Calculations on In3GaSb4 (No. 38) with WC yield a formation energy of -0.01 eV/atom.

Calculations on GeSi5 (P21/m) with PET-OMat-S (machine-learned potential) yield a formation energy of 0.01 eV/atom.

With HSE, we obtain for Mn8GaGe3 (No. 38) (remark: doubtful: it includes the strain energy of another functional's geometry) a formation energy of -0.03 eV/atom.

Calculations on MgAl2O4 spinel with HSE yield a formation energy of -3.15 eV/atom. In experiments on it, the formation enthalpy is -552.6 kcal/mol (spinel, 298.15 K, equilibrium).

With GGA-PBEsol, we obtain for Li4BaAs2 (No. 166) a formation energy of -0.86 eV/atom.

Calculations on Si8CGe7 (No. 6) with HSE yield a formation energy of 0.15 eV/atom.

Calculations on PtCu4Ga (P-3m1) with MACE-MPA-0 (machine-learned potential) yield a formation energy of -0.16 eV/atom.

Calculations on CuSbSF2 (No. 63) with HSE yield a formation energy of -1.30 eV/atom.

Calculations on Cu6In2SnSb (No. 25) with OFR2 (remark: doubtful: it includes the strain energy of another functional's geometry) yield a formation energy of 0.09 eV/atom.

With BLYP, we obtain for Ru2PtCuAl2 (No. 65) a formation energy of -0.49 eV/atom.

Calculations on Ba3As2O2Se6 (No. 164) with GGA-PBEsol yield a formation energy of -1.28 eV/atom.

Calculations on LiC12 (No. 191) with r2SCAN+D3(BJ) yield a formation energy of -0.10 eV/atom.